Computed values

compound, system, method, shortest center-to-ligand W-Cl distance [Å], maximum W–Cl distance (central atom to ligand) [Å], W–O interatomic distance [Å], θ_min(Cl–W–Cl) [°], widest Cl–W–Cl angle [°], min ∠Cl-W-O [°]
gaseous WCl5(thf), name: pentachloro(tetrahydrofuran)tungsten, ωB97X-D3(BJ), 2.252, 2.316, 2.153, 89, 176, 84